* GeBi4Te7 [P-3m1], Nb on the Bi site (site 2 of 2), 1 in 12: hybrid DFT (HSE06) theoretical energy gap between occupied and unoccupied states 0.000 eV, net spin magnetisation per cell 2 Bohr magnetons, largest single-site spin moment (m_max) 1.705 Bohr magnetons
* ordered In0.125Ga0.875P0.625As0.375 [Cm], Ge on the Ga site (site 6 of 7), 14.3% Ge: DFT-PBEsol theoretical energy gap between occupied and unoccupied states 0.000 eV
* K2BaThS4 [P2/m], Br on the S site (next to 2 Ba, 3 K and 1 Th), 1 in 16: DD-r2SCANH theoretical energy gap between occupied and unoccupied states 0.000 eV
* copper niobate [P-1], Fe on the Cu site, 1 in 4: HISS (remark: not the ground state) theoretical energy gap between occupied and unoccupied states 0.174 eV, net spin magnetisation per cell 7 Bohr magnetons, largest single-site spin moment (m_max) 4.270 Bohr magnetons